compound; symmetry; theory; remark; result
Sr₆Ca₂Co₃Fe₅O₂₄; P2, monoclinic; r2SCAN+U; -; "nearest neighbours (Co–O) 1.77 Å; nearest neighbours (Fe–O) 1.85 Å; nearest neighbours (Ca–O) 2.51 Å; nearest neighbours (Sr–O) 2.58 Å"
BaMoOF₄; Pbcm, orthorhombic; r2SCAN+U; -; "bulk over shear modulus 2.05; longitudinal sound speed 3.99 km/s; transverse sound speed 2.17 km/s; mean sound speed 2.42 km/s; Debye temperature 293 K; minimum lattice thermal conductivity 0.76 W/(m K)"
Fe₃Pt₇; C2/m, monoclinic; r²SCAN; -; "resistivity times mean free path along worst axis 19.7 ×10⁻¹⁶ Ω m²; spin polarisation of current 68 %"
LiPaNSe; R-3m; r²SCAN; -; "energy above hull 36 meV/atom; cohesive energy 5.58 eV/atom; density 7.70 g/cm³; formation energy with spin-orbit coupling -1.768 eV/atom"
RbNaTlF₃; P2₁/m, monoclinic; HSE06; -; calculated band gap 3.84 eV
CaInSn₂; P4/mmm, tetragonal; r²SCAN; -; "nearest neighbours (Ca–Sn) 3.32 Å; nearest neighbours (In–Sn) 3.32 Å"
La₂Co₃ZnGe₄; P4̄m2, tetragonal; r²SCAN; -; "log moment slope with log volume 0.63; hydrostatic bulk modulus 105 GPa"
Pr₅Si₃; I4/mcm, tetragonal; r²SCAN; -; "states at the Fermi level per eV per atom of its element (Pr 5d) 0.81; states at the Fermi level per eV per atom of its element (Si 3p) 0.15"
YMg₅Ir₂; Immm, orthorhombic; r²SCAN; -; "mean Bader basin volume (Y) 17.7 Å³; mean Bader basin volume (Mg) 8.5 Å³; mean Bader basin volume (Ir) 51.5 Å³"
La2MgPd4P3; P-4m2; r²SCAN; metallic, and in good metals electrons carry most of the heat; "bulk over shear modulus 2.99; longitudinal sound speed 4.72 km/s; transverse sound speed 2.27 km/s; mean sound speed 2.55 km/s; Debye temperature 287 K; minimum lattice thermal conductivity 0.74 W/(m K)"
C9H15N5O3; P-1; r2SCAN+rVV10; -; "elastic constant (C24) -4.5 GPa; elastic constant (C25) -0.1 GPa; elastic constant (C26) 13.2 GPa; elastic constant (C34) -5.5 GPa; elastic constant (C35) 6.0 GPa; elastic constant (C36) -1.8 GPa"
NiZn2Ga; P63/mmc; r²SCAN; -; "mean Bader basin volume (Ni) 13.5 Å³; mean Bader basin volume (Zn) 13.3 Å³; mean Bader basin volume (Ga) 14.7 Å³"
Pt3Pb2Se2; Cmcm; r²SCAN; -; "unscreened plasma energy of free electrons 2.45 eV; least unscreened plasma energy over polarisations 1.91 eV; lowest plasmon 11.83 eV; sunlight absorbed by an opaque piece 51 %; daylight through a 10 nm film 26 %; width of hyperbolic range 0.00 eV"
CsUH2Br8; P-1; r2SCAN+rVV10 shifted to the HSE06 gap; -; "refractive index at 589 nm (at 34° from a) 1.91; refractive index at 589 nm (at 31° from b) 1.93; refractive index at 589 nm (at 36° from c) 2.00"
Nb₄GaAlC₂; P6̄m2, hexagonal; r²SCAN; -; volume 14.5 Å³/atom
CaPdAu3; Cmcm; r²SCAN; -; "interband ε2 (0.5 eV) 45; interband ε2 (0.75 eV) 33; interband ε2 (1 eV) 36; interband ε2 (1.25 eV) 26; interband ε2 (1.5 eV) 23; interband ε2 (2 eV) 15"